Compound	Symmetry	Method	Calculated band gap [eV]
NaBaBi	P6̄2m, no. 189	r2SCAN	0.87
CrVO4-type InVO₄	-	GW (G0W0@r2SCAN)	5.37